Simulation summary

We ran r2SCAN-D4//ωB97X-D3(BJ) on the reactant complex (RC) for MoOF4 + SiH(NH2)3 → MoH(O)F3 + SiF(NH2)3 in the gas phase (singlet; second reactant: a molecular model of a hydride on nitride; surface modeled: silicon nitride) (remark: not checked against measurements) and found that its ΔH_298 with respect to the isolated reactants is -90.1 kJ/mol.

We ran PW6B95-D3(BJ)//ωB97X-D3(BJ) on the gas-phase ZrCl4 + Si2H6 ligand-exchange product complex before dissociation into ZrHCl3 and SiH3SiH2Cl (singlet) (remark: not checked against measurements) and found that its ΔH_298 with respect to the isolated reactants is 78.5 kJ/mol.